Simulation summary

gaseous SO2Br2⁻, doublet, anion of: dibromodioxosulfur by ωB97X-D3(BJ) → S-O distance (center to ligand) 1.440 Å, S-Br distance (center to ligand) 2.528 Å, Br-S-Br angle 118 degrees, Br-S-O angle 106 degrees, O-S-O angle 117 degrees
the gas-phase ion-pair formation e⁻ + PtO(OH) → Pt(OH)⁺ + O⁻ + e⁻ by PBE0-D3(BJ)//ωB97X-D3(BJ) (remark: not checked against measurements) → thermochemical threshold energy at 0 K 12.09 eV
MoOF4 adsorbed on Mo(110) precovered with 23.2 B per nm², 1.12 nm² cell by RPBE//rev-vdW-DF2 (remark: the same calculation in rev-vdW-DF2 missed its lab check on clean surfaces; it may split as it lands; it binds differently on the clean surface) → change in adsorption energy from the clean surface (positive if weaker) 2.20 eV
Si [Fd3̄m, #227], ordered alloy with Ti substituting for 1 of 16 Si atoms, neutral Si15Ti cell of symmetry F-43m, in shear on (111) along [11-2], other stresses relaxed by r2SCAN → true shear stress (at 19.2% shear strain) 6.08 GPa, true shear stress (at 20.1% shear strain) 6.16 GPa, true shear stress (at 20.6% shear strain) 6.20 GPa
the aqueous cleavage of the Si-H bond of Si(OSiH3)3-H (a cluster model of silicon's native oxide) by HCl, 3 further explicit waters, etchant at 1 mol/L, its parts already together, direct path with no adduct by PBE0-D3(BJ)/SMD//B3LYP-D4 (remark: this method missed its lab check) → Gibbs energy of the reactant complex relative to the separated reactants (25 °C) 33.8 kJ/mol, Gibbs energy of the transition state relative to the separated reactants (Si-Cl forms, Si-H breaks and 2 H transfers, 25 °C) 129.5 kJ/mol, Gibbs energy of the product complex relative to the separated reactants (25 °C) -7.6 kJ/mol
a-InGaZnO₄ cooled at a rate of 270 × 10¹² K/s, O atom (neighbours Ga at 1.84 Å (which has 4 O), Ga at 1.91 Å (5 O), Zn at 2.02 Å (5 O)), defect-free, quenched sample 5 by r2SCAN (remark: not checked against measurements; a learned potential made the glass) → initial-state O 1s binding-energy shift (relative to its element's mean in the defect-free film) -0.60 eV
bare a-HfO₂, reaction Hf(NMe2)4 → Hf(NMe2)3* + NMe2* (dissociative adsorption), 1.19 nm² cell by r2SCAN+rVV10 (remark: one patch of a glass that a learned potential made) → length of the new Hf-O bond in the product 1.97 Å, length of the new N-Hf bond in the product 2.04 Å
bare W(110), C atom (in CO; bonded to O, and to 3 W of the surface) of reacted W(CO)6 (split into C5O5W (on W) and CO (on W)), coverage 0.88 per nm² by r2SCAN ΔSCF on r2SCAN+rVV10 geometries (remark: its lab check passed, but had no case like this; other products may be lower) → core-level C 1s binding energy (from the Fermi level, calibrated to one measured line) 284.78 eV
gas-phase dissociative electron attachment e⁻ + SiCl2(OMe2) → SiCl(OMe2)⁻ (as loosely held pieces) + Cl by PBE0-D3(BJ)//ωB97X-D3(BJ) (remark: not checked against measurements) → thermochemical threshold energy at 0 K 3.52 eV
the gas-phase dissociative ionization e⁻ + ReO3(OMe) → ReO3⁺ + OCH3 + 2 e⁻ by PBE0-D3(BJ)//ωB97X-D3(BJ) (remark: not checked against measurements) → thermochemical threshold energy at 0 K 14.71 eV
O vacancy near the interface of SiO₂ on Si₀.₇₅Ge₀.₂₅(001) strained to Si, 0.7 Å into the amorphous SiO2 from interface 2, at a site bonded to 2 Si, Fermi level at the VBM of Si0.75Ge0.25, against O2 molecules by HISS (remark: one site in one model; not checked against measurements) → formation energy (charge +2) 7.73 eV, formation energy (charge +1) 7.54 eV, formation energy (charge 0) 6.03 eV
Si–N bond-breaking reaction between HF and Si(NH₂)F₂-N(SiH₃)₂ (silicon nitride in the cluster approximation) under aqueous conditions, 3 further explicit waters, etchant at 1 mol/L, associative path by ωB97M-V/C-PCM//B3LYP-D4 (remark: this method missed its lab check) → Gibbs energy of the third intermediate relative to the separated reactants (adduct, 25 °C) -59.9 kJ/mol, Gibbs energy of the fourth transition state relative to the separated reactants (Si-N breaks, 25 °C) -39.3 kJ/mol, Gibbs energy of the product complex relative to the separated reactants (25 °C) -68.5 kJ/mol
sublimation reaction 1/2 Ni₂(C₅H₅)₂(CO)₂(s) = NiC₆H₅O(g), molecular crystal, space group P-1, 4 formula units per primitive cell, an ordered model of a disordered crystal by PBE0-D4//rev-vdW-DF2 (remark: the same calculation in rev-vdW-DF2 missed its lab check on differences between like compounds) → static sublimation energy (no vibrations) 120.9 kJ/mol, sublimation enthalpy at 298 K (estimated as the static energy minus 2RT) 116.0 kJ/mol
the aqueous reaction Si(OH)2(OSiH3)(CH(CH3)2) + HF → SiF(OH)2(CH(CH3)2) + SiH3(OH), undissociated molecules at 1 mol/L in pure water, no explicit solvent by ωB97M-V/C-PCM//B3LYP-D4 (remark: checked against only a few measurements) → Gibbs energy of reaction at 25 °C -28.6 kJ/mol
α-Al2O3 [R-3c], interstitial Co, charge +3, atom: O with 1 Co at 1.88 Å and 4 Al at 1.90 to 2.15 Å, 1.9 Å from the defect by HSE06 ΔSCF on r2SCAN geometries (remark: such values missed their lab check) → core-level O 1s binding-energy shift (relative to the perfect crystal) 1.97 eV
acid dissociation [Ru(CH₃N₅)(OH)(H₂O)₄]²⁺ ⇌ [Ru(CH₃N₅)(OH)₂(H₂O)₃]⁺ + H⁺ in water, ligand, in any protonation state: 5-aminotetrazolate by PBE0-D3(BJ)/SMD//B3LYP-D4 with no outer waters and a literature proton hydration energy (remark: the same calculation in ωB97M-V/SMD missed its lab check; the method's mean absolute error on like measurements is 4.1 log units) → pKa at 25 °C 0.4
cyclo[C(CH2)CCHCHCH] adsorbed on Sc/Si-terminated ScSi(010) (axes c < a < b) by rev-vdW-DF2 (remark: this method missed its lab check) → formation energy (against CH4(g) and H2(g)) 5.62 eV
polar orthorhombic HfO₂ (space group Pca2_1) with 12.5% of the cations replaced by La and 12.5% by Nb, stress-free, one quasi-random Hf24La4Nb4O64 cell by r2SCAN+rVV10 → density 9.393 g/cm³, effective polar phonon frequency 266 cm-1
aqueous-phase reaction of CH₃COOH with SiF₃(NHSiH₃) to form SiF₃(OC(O)(CH₃)) and SiH₃(NH₂), undissociated molecules at 1 mol/L in pure water, no explicit solvent by r2SCAN-D4/SMD//B3LYP-D4 (remark: checked against only a few measurements) → Gibbs energy of reaction at 25 °C 6.4 kJ/mol
substitutional N at the O site in amorphous In₂O₃, at an O site originally bonded to In at 2.09 Å, In at 2.10 Å, In at 2.17 Å, Fermi level at the conduction band minimum, against ½N2 and ½O2 by HSE06 (remark: a learned potential made the glass; not checked against measurements, and a related check on crystals missed; a single hole may be bound too weakly; one site in one model) → formation energy (charge 0) 4.42 eV
GaN, interstitial Mg (Mgᵢ), with the pure elements as reservoirs by r2SCAN with HSE06 band edges (remark: a lower state may be missing; not checked against measurements) → formation energy with Fermi level in mid gap 2.26 eV, most stable charge with Fermi level in mid gap 2 e
reaction Ru(CO)(PH₃)(g) + e⁻ → Ru(PH₃)⁺(g) + CO(g) + 2e⁻ by r2SCAN-D4//ωB97X-D3(BJ) (remark: not checked against measurements; a ground state's spin is unsure) → thermochemical threshold energy at 0 K 8.85 eV
wurtzite Al0.75Sc0.25N with In on 4.17% of the cation sites, stress-free, one quasi-random Al34Sc12In2N48 cell, single domain by LDA (remark: not checked against measurements) → piezoelectric constant e33 2.32 C/m², piezoelectric constant e31 -0.76 C/m², piezoelectric constant e15 -0.31 C/m², piezoelectric constant e31,f of a clamped film -2.06 C/m²
splitting of cyclo[CH(SiCl₂)CHCHCHCH]* into cyclopentadienyl* and SiCl₂* on C54-type TiSi₂(111) with Si termination by harmonic transition-state theory on optB88-vdW//rev-vdW-DF2 (remark: the same calculation in rev-vdW-DF2 missed its lab check on barriers) → log10 of the forward rate constant in s⁻¹ (200 °C) 8.7, log10 of the forward rate constant in s⁻¹ (300 °C) 9.3, log10 of the forward rate constant in s⁻¹ (400 °C) 9.8
dissociation of adsorbed H₂O into OH* and H* on Si-terminated t-MoSi₂(112) (tetragonal) by harmonic transition-state theory on rev-vdW-DF2 (remark: this method missed its lab check on barriers) → log10 of the forward rate constant in s⁻¹ (200 °C) 9.3, log10 of the forward rate constant in s⁻¹ (300 °C) 9.7, log10 of the forward rate constant in s⁻¹ (400 °C) 10.1, log10 of the backward rate constant in s⁻¹ (300 °C, per site at unit coverages) -2.8, log10 of the reaction probability per collision from the gas (300 °C) -2.0
gas-phase reaction AlH2Me → AlH + CH4 by ωB97M-V//PBE0-D3(BJ) (remark: not checked against measurements) → activation enthalpy at 298 K (one step) 312.1 kJ/mol, Gibbs energy of activation at 298 K and 1 bar (one step) 309 kJ/mol, Gibbs energy of activation at 500 K and 1 bar (one step) 306 kJ/mol, Gibbs energy of activation at 700 K and 1 bar (one step) 304 kJ/mol
Ta + Tl system (two neutral atoms in free space), lowest electronic state found, relative to the separate atoms by scalar-relativistic CCSD(T) (remark: not checked against measurements; lacks spin-orbit coupling, which matters here) → interaction energy (2 Å apart) 4.361 eV, interaction energy (2.2 Å apart) 1.071 eV, interaction energy (2.4 Å apart) -0.581 eV, interaction energy (2.6 Å apart) -1.308 eV
Ta(CH3NCH2)(N(CH3)2)4 adsorbed on Al-terminated Al3Ta(110) by r2SCAN+rVV10//rev-vdW-DF2 (remark: the same calculation in rev-vdW-DF2 missed its lab check) → formation energy (against Ta(s), CH4(g), NH3(g) and H2(g)) 8.69 eV
ion-pair dissociation of gaseous VS into V⁺ and S⁻ by electron impact by PBE0-D3(BJ)//ωB97X-D3(BJ) (remark: not checked against measurements) → thermochemical threshold energy at 0 K 9.00 eV
O vacancy in amorphous In–Zn–O with a cation ratio In:Zn of 1:3, 153-atom sample no. 6, Fermi level at the conduction band minimum, against ½O2 by DD-PBE0 (remark: a learned potential made the glass; not checked against measurements; corrected for the glass's own relaxation) → lowest formation energy plus long-range migration barrier (charge +2) 3.63 eV
gas-phase reaction Ti(NMe2)3(acac) → Ti(NMe2)3 + acac, acac: acetylacetonato by a collision-limit estimate on PBE0-D3(BJ) (remark: not checked against measurements) → log10 of an upper bound on the high-pressure rate constant in s⁻¹ (200 °C) -24.9, log10 of an upper bound on the high-pressure rate constant in s⁻¹ (300 °C) -16.9, log10 of an upper bound on the high-pressure rate constant in s⁻¹ (400 °C) -11.3
amorphous Ga₂O₃, O atom (bonded to 3 Ga at 1.88 to 1.93 Å), defect-free, quenched sample 3 by HSE06 on r2SCAN geometries (remark: such values missed their lab check; a learned potential made the glass) → quadrupole coupling C_Q of ¹⁷O 5.43 MHz